Computed values

Q: What does PBE+D3(BJ) give for a sheet of GaS [R-3m] (2 layers)?
A: The mean nearest-neighbour distance is 2.359 angstrom, the thickness t measured between outermost atomic centres is 12.37 angstrom and the average layer-to-layer distance is 7.713 angstrom.

Q: What does PBE give for a neutral vacant tungsten site (Va(W)) in C15 ZrW₂ (supercell of 24 atoms)?
A: The DOS near E_F (about ±0.4 eV) is 0.761 states/eV per atom.

Task: estimate the LDA result for KRbSn2O3 [R-3m].
Answer: m_e* 0.22 m_e

Q: What does r2SCAN give for the (110) face of zinc blende indium monoantimonide (11.7 Å thick film)?
A: The theoretical bandgap is 0.78 eV.
Experiment gives bulk InSb (zincblende, F-43m) a band gap of 0.18 eV (298 K).

Task: estimate the PBE result for the (010) face of monoclinic silicon(IV) oxide [Cc] (8.8 Å thick film).
Answer: E_vac − E_CBM 4.99 eV
When SiO2 (phase not stated) is measured, the electron affinity is 0.9 eV.

Task: estimate the r2SCAN result for titanium-site tin (Sn(Ti)) (next to 1 C and 5 N) in monoclinic Hf₃Ti₃C₂N₄ [Cm] (1-in-9 replacement).
Answer: DOS near E_F (about ±0.4 eV) 0.289 states/eV per atom

Q: What does PBE give for a neutral vacant platinum site (Va(Pt)) (site 2 of 3) in orthorhombic Pt₃PdSi₂ [C222] (supercell of 24 atoms)?
A: The DOS near E_F (about ±0.4 eV) is 0.347 states/eV per atom.

Q: What does PBEsol give for a neutral Li interstitial in LiHS [Pmc21] (24-atom cell, from the pure elements)?
A: The formation enthalpy is 0.57 eV.